Calculated properties

At the HSE06 level, hexagonal CrSi$_2$ (uniaxial strain ∥ [11-20]: +4.5%, transverse dimensions constant) shows an average nearest-neighbor distance of 2.446 Å, a shortest center-to-vertex distance in the Si coordination polyhedron of 2.433 Å and a longest Si bond length in the first coordination shell of 2.610 Å. At the LDA level, Hf$_2$Mn$_2$Al$_3$ in P6/mmm (remark: not the ground state) shows a ΔH$_f$ of -0.1 eV/atom.